Task: estimate the MS1 result for the neutral Cr vacancy (VCr) in CrPt2Al [P4/mmm] (32-atom supercell, referenced to the pure elements) (remark: doubtful: it includes the strain energy of another functional's geometry).
Answer: formation energy E_f 1.19 eV

Task: estimate the PET-OMAD-S (machine-learned potential) result for MgZn3W4N8 [C2/m].
Answer: aggregate shear-wave velocity V_S 3.066 km s⁻¹ and θ_D^el 478.5 K